First-principles data

TiIrSi in Pnma, -1% uniaxial strain along [001] by PBEsol+DMFT => largest lasting moment of a d shell in the paramagnet 0.187 μB, largest instantaneous moment of a d shell 1.604 μB, mass enhancement of the quasiparticles 1.143
ZrTaFe₇ in Cm by PBEsol+DMFT => largest lasting moment of a d shell in the paramagnet 1.282 μB, largest instantaneous moment of a d shell 2.129 μB, mass enhancement of the quasiparticles 2.415
MnNi₂Al₃ in P4/mmm by PBEsol+DMFT => largest lasting moment of a d shell in the paramagnet 2.544 μB, largest instantaneous moment of a d shell 2.961 μB
Cr2S3 in R-3c by PBEsol+DMFT => largest lasting moment of a d shell in the paramagnet 2.789 μB, largest instantaneous moment of a d shell 3.072 μB